When Zn₂Ga₂Al₃(100) (C2/m) (22.8-Å-thick slab) is calculated with HSE03 (remark: doubtful: it includes the strain energy of another functional's geometry), the surface energy is 0.77 J/m². We ran r2SCAN+SOC on WIr₂Ga(110) (P4/mmm) (6.0-Å-thick slab) (remark: doubtful: it includes the strain energy of another functional's geometry) and found that its surface energy is 2.66 J/m². When BaO₃(010) (Aea2) (14.3-Å-thick slab) is calculated with HSE06, the surface energy is 0.38 J/m². We ran r²SCAN on Cs₃TaO₄(100) (I4̄2m) (9.2-Å-thick slab) and found that its surface energy is 0.35 J/m². We ran PBEsol on CaMn₄Ge₆(100) (I4̄2m) (9.5-Å-thick slab) and found that its surface energy is 1.59 J/m². We ran HSE06 on the (100) surface of KHBr2 (I4/mcm) (7.3 Å film) and found that its surface energy is 0.04 J/m². When SrPS₄(010) (P1̄) (12.7-Å-thick slab) is calculated with PET-MAD-S 1.6 (machine-learned potential), the surface energy is 0.18 J/m². When HfAu₅(010) (Cmmm) (12.0-Å-thick slab) is calculated with HISS (remark: doubtful: it includes the strain energy of another functional's geometry), the surface energy is 1.07 J/m². We ran PET-OMat-S (machine-learned potential) on Rh₃Pt(0001) (P6₃/mmc) (6.6-Å-thick slab) and found that its surface energy is 1.83 J/m². We ran HSEsol on the (010) surface of MgIn2 (Cm) (5.0 Å film) (remark: doubtful: it includes the strain energy of another functional's geometry) and found that its surface energy is 0.59 J/m². When Sn₂SiGe₂(110) (C2/m) (9.7-Å-thick slab) is calculated with PBEsol, the surface energy is 0.62 J/m². We ran HISS+SOC on Pb₂SnSeTe₂(112̄0) (P3m1) (6.7-Å-thick slab) (remark: doubtful: it includes the strain energy of another functional's geometry) and found that its surface energy is 0.31 J/m². We ran rev-vdW-DF2 on the (11-20) surface of LaZrNi2Ge2 (P-3m1) (4.2 Å film) (remark: doubtful: it includes the strain energy of another functional's geometry) and found that its surface energy is 1.69 J/m². We ran PET-OMat-S (machine-learned potential) on GeSiO₄(010) (Cmmm) (15.3-Å-thick slab) and found that its surface energy is 0.93 J/m². We ran PBEsol on TiVO₄(110) (C222₁) (13.8-Å-thick slab) and found that its surface energy is 0.69 J/m². We ran r²SCAN on the (110) surface of ZrAu2Ga (Fm-3m) (11.6 Å film) and found that its surface energy is 1.12 J/m². When In₄GaP₅(100) (I4̄m2) (4.1-Å-thick slab) is calculated with r²SCAN, the surface energy is 0.60 J/m². We ran HSE06 on the (100) surface of Au2In (Cmc21) (4.4 Å film) (remark: doubtful: it includes the strain energy of another functional's geometry) and found that its surface energy is 0.66 J/m². We ran HSE06 on Co₂ZnAl₃(101) (P4/mmm) (10.9-Å-thick slab) (remark: doubtful: it includes the strain energy of another functional's geometry) and found that its surface energy is 1.85 J/m². We ran PBEsol on Mo₄Rh₅Zn(110) (P4/mmm) (7.7-Å-thick slab) and found that its surface energy is 2.98 J/m². We ran r²SCAN on NbIr₈(110) (I4/mmm) (11.6-Å-thick slab) and found that its surface energy is 3.00 J/m². We ran r²SCAN on the (010) surface of La2CuSn6 (Amm2) (8.9 Å film) and found that its surface energy is 0.77 J/m². When the (100) surface of Nb2Fe (I4/mmm) (7.8 Å film) is calculated with HSE06 (remark: doubtful: it includes the strain energy of another functional's geometry), the surface energy is 2.41 J/m². When MgRu₂Ge₂(100) (I4/mmm) (6.3-Å-thick slab) is calculated with r²SCAN, the surface energy is 1.80 J/m².